Calculated properties

- orthorhombic NbTlSe3 (space group #36): r2SCAN+rVV10 bulk modulus B 33 GPa
- Ba4Fe4O11 (space group I4/mmm): r2SCAN meta-GGA bulk modulus B 121 GPa
- trigonal PtCuTe2 (space group #164): r2SCAN meta-GGA bulk modulus B 100 GPa
- hexagonal MoBeN2 (space group #186): r2SCAN+rVV10 bulk modulus B 295 GPa